Calculated properties

[band alignment (HSE06, as a correction to r²SCAN+rVV10)] iodine pentafluoride (I4), (100)-oriented surface, against: CdTe: barrier for electrons from CdTe by HSE06 = -0.31 eV, barrier for holes from CdTe by HSE06 = 5.25 eV, limiting barrier from CdTe by HSE06 = -0.31 eV
[band alignment (HSE06, as a correction to r²SCAN+rVV10)] CdBF4I (C2), (001)-oriented surface, atoms: as cut, against: CdTe: barrier for electrons from CdTe by HSE06 = 0.31 eV, barrier for holes from CdTe by HSE06 = 2.05 eV, limiting barrier from CdTe by HSE06 = 0.31 eV